ZrHSeBr (R3m) by r²SCAN+rVV10 -> energy cost of exfoliation per unit area (ΔE_exf) 20.9 meV Å⁻², E_exf per atom 58 meV per atom, electrostatic potential step across the monolayer 1.35 eV, single-layer thickness (outermost atoms, center to center) 3.66 Å
NiPS (Pbcn) by r²SCAN+rVV10 -> energy cost of exfoliation per unit area (ΔE_exf) 33.1 meV Å⁻², E_exf per atom 81 meV per atom, single-layer ionisation potential 5.72 eV, electron affinity of the monolayer 4.56 eV